- CsBa2Pd2Si15 (Imma), no spin: DFT (r2SCAN) density 4.04 g/cm^3, cohesive energy of the solid 4.35 eV/atom, electronic density of states at the Fermi level N(EF) 0.317 per eV per atom
- orthorhombic SrHoNiH5 (Pbcm, No. 57): DFT (r2SCAN) density 5.96 g/cm^3, energy relative to competing phases 30 meV per atom
- tetragonal Re2IrAl2 (I4/mmm, No. 139): DFT-PBEsol density 14.92 g/cm^3, energy relative to competing phases -2 meV per atom, electronic density of states at the Fermi level N(EF) 0.37 per eV per atom
- diaspore-type gallium oxyhydroxide, without spin polarization: r2SCAN+U density 5.20 g/cm^3; vs experimental value: GaO(OH) (orthorhombic, Pnma): density 5.23 g/cm³ (298 K)
- triclinic Fe8OsAl6Si9 (P-1, No. 2): DFT (r2SCAN) density 5.93 g/cm^3, cohesive energy of the solid 4.80 eV/atom
- monoclinic TaNbMoSi6 (P2/m, No. 10): DFT (r2SCAN) density 7.05 g/cm^3, energy relative to competing phases 65 meV per atom, cohesive energy of the solid 5.74 eV/atom, electronic density of states at the Fermi level N(EF) 0.26 per eV per atom
- orthorhombic BaRu2Si2 (Fddd, No. 70): DFT (r2SCAN) density 6.46 g/cm^3, energy relative to competing phases -78 meV per atom, cohesive energy of the solid 5.51 eV/atom, electronic density of states at the Fermi level N(EF) 0.24 per eV per atom
- cubic beryllium telluride (BeTe) (F-43m, No. 216): DFT (r2SCAN) density 4.99 g/cm^3, energy relative to competing phases -465 meV per atom, cohesive energy of the solid 3.50 eV/atom; vs experimental value: density 5.09 g/cm³ (zincblende, calculated (X-ray) density), cohesive energy 661 kJ/mol (heats of formation)
- tetragonal cadmium diarsenide (CdAs2) (I4_122, No. 98): r2SCAN+rVV10 density 5.83 g/cm^3, energy relative to competing phases -25 meV per atom, cohesive energy of the solid 2.62 eV/atom; vs experimental value: density 5.8 g/cm³ (directly measured)
- orthorhombic Sc2SnSe4 (Pnma, No. 62): r2SCAN+rVV10 density 4.97 g/cm^3, energy relative to competing phases 25 meV per atom, cohesive energy of the solid 4.77 eV/atom
- rhombohedral Y3PN4 (R3m, No. 160): DFT (r2SCAN) density 5.39 g/cm^3, energy relative to competing phases 158 meV per atom, cohesive energy of the solid 5.92 eV/atom
- orthorhombic Sc2NbB5 (Cmcm, No. 63): DFT (r2SCAN) density 4.73 g/cm^3, energy relative to competing phases 45 meV per atom, cohesive energy of the solid 6.54 eV/atom, electronic density of states at the Fermi level N(EF) 0.20 per eV per atom
- Ag4Au3Cd4 (Immm): DFT (r2SCAN) density 12.13 g/cm^3, energy relative to competing phases 16 meV per atom, cohesive energy of the solid 2.50 eV/atom, electronic density of states at the Fermi level N(EF) 0.26 per eV per atom
- TiO2 (P42/nmc): DFT (r2SCAN) density 4.49 g/cm^3, energy relative to competing phases 121 meV per atom, cohesive energy of the solid 6.66 eV/atom; vs experimental value: TiO2 (phase not stated): density 4.24 g/cm³ (ceramic, true density), cohesive energy 6.45 eV per atom (heats of formation)
- tetragonal Os4AlSi3 (P4/mmm, No. 123): DFT (r2SCAN) density 14.13 g/cm^3, energy relative to competing phases 1 meV per atom, cohesive energy of the solid 6.64 eV/atom, electronic density of states at the Fermi level N(EF) 0.29 per eV per atom
- SiO2 (Ia-3): DFT (r2SCAN) density 2.64 g/cm^3, energy relative to competing phases 21 meV per atom, cohesive energy of the solid 6.45 eV/atom; vs experimental value: SiO2 (amorphous, fused quartz): density 2200 kg/m³ (298 K); SiO2 (phase not stated): cohesive energy 6.25 eV per atom (from heats of formation and atomization)
- cubic InF2 (Fm-3m, No. 225): r2SCAN+rVV10 density 5.89 g/cm^3, energy relative to competing phases 268 meV per atom, cohesive energy of the solid 3.73 eV/atom, electronic density of states at the Fermi level N(EF) 0.40 per eV per atom; vs experimental value: InF2 (phase not stated): density 6.01 g/cm³
- rhombohedral magnesium hafnate (MgHfO3) (R3c, No. 161): DFT (r2SCAN) density 7.33 g/cm^3, energy relative to competing phases 32 meV per atom, cohesive energy of the solid 6.76 eV/atom
- Pd6PbSn (P4/mmm): DFT (r2SCAN) density 12.17 g/cm^3, energy relative to competing phases 0 meV per atom, cohesive energy of the solid 4.24 eV/atom, electronic density of states at the Fermi level N(EF) 0.19 per eV per atom
- orthorhombic K4AuI3 (Cmmm, No. 65): r2SCAN+rVV10 density 3.69 g/cm^3, energy relative to competing phases 41 meV per atom, cohesive energy of the solid 2.78 eV/atom
- rhombohedral Cu4Zn3Ga (R-3m, No. 166): DFT (r2SCAN) density 8.58 g/cm^3, energy relative to competing phases 20 meV per atom, cohesive energy of the solid 2.95 eV/atom, electronic density of states at the Fermi level N(EF) 0.21 per eV per atom
- rhombohedral B3AsSe2 (R3m, No. 160): optB88-vdW density 4.65 g/cm^3, energy relative to competing phases 78 meV per atom
- orthorhombic hafnium carbodiimide (Hf(CN2)2) (Fddd, No. 70): DFT-PBEsol density 5.94 g/cm^3, energy relative to competing phases 79 meV per atom
- trigonal AgBiSnSe3 (P3m1, No. 156): r2SCAN+rVV10 density 7.33 g/cm^3, energy relative to competing phases 26 meV per atom, cohesive energy of the solid 3.24 eV/atom